Mg₄MnSTe₄ (I4̄) by HSE06 (remark: doubtful: it includes the strain energy of another functional's geometry) => energy of formation -1.06 eV/atom
TaNb₂WC₄ (R3m) by r2SCAN => elastic constant C33 571.9 GPa, elastic constant C44 247.8 GPa, Poisson's ratio (Hill average) 0.236, longitudinal speed of sound in a polycrystal 7.393 km/s, transverse speed of sound in a polycrystal 4.343 km/s, elastic Debye temperature 644.8 K
YLiO₂ (P6₃/mmc) by PBEsol => static permittivity 20.0
TaRuP (Pnma) by PET-MAD-S 1.6 (machine-learned potential) => volume 13.9 Å³/atom
TiRuPtAl (I4̄m2) by rev-vdW-DF2 => density of states within about 0.2 eV of the Fermi level 0.286 states/eV per atom, mean Fermi velocity 5.897 10⁵ m/s
CuAgBiF₈ (Cm), -1.5% uniaxial deformation along [100] by HSE06 => largest spin moment on one atom 0.810 μB
NbNi₆Ge₆ (P6/mmm) by PBEsol+DMFT => largest lasting moment of a d shell in the paramagnet 0.202 μB, largest instantaneous moment of a d shell 1.739 μB, mass enhancement of the quasiparticles 1.258
barium zincate (P3₁21), +2% uniaxial deformation along [0001] by PBEsol => hole mass (harmonic mean over directions) 2.150 m_e, energy relative to the unstrained cell 1.542 meV/atom, uniaxial stress, positive in tension 1.641 GPa
In7GaTe3Se5 (P3m1), at 3 GPa by optB88-vdW (remark: doubtful: the gap is so narrow that the bands may be crossed or inverted) => theoretical band gap 0.10 eV
LiMgPdSn-type MnFeCoGa by PBEsol+DMFT => largest lasting moment of a d shell in the paramagnet 3.075 μB, largest instantaneous moment of a d shell 3.344 μB
Zr₂B₃ (Cmcm), -1% uniaxial deformation along [001] by PBEsol => volume 11.2 Å³/atom
RbNiO₆I (P312), under 1.5 GPa by DD-RSH-CAM => theoretical smallest direct gap 4.761 eV, median energy of the optical transitions 8.587 eV
carbon disulfide (P4₂/mnm), under 1.5 GPa by HSE06+D3(BJ) => theoretical band gap 3.27 eV
Ti₃V₃MoCo (R3̄) by r2SCAN => density 6.538 g/cm³, mean distance to the nearest neighbour 2.423 Å, lattice constant a 6.784 Å, lattice constant c 17.25 Å, mean distance from the Co site to its 12 nearest neighbours 2.697 Å
HfTaNbWC₄ (Cm), -0.5% uniaxial deformation along [001] by HSE06 => density of states within about 0.2 eV of the Fermi level 0.241 states/eV per atom, energy relative to the unstrained cell 0.464 meV/atom, uniaxial stress, positive in tension -2.719 GPa
Zn₄Hg₃Se₃Te₄ (R3m) by PBEsol => energy of formation -0.31 eV/atom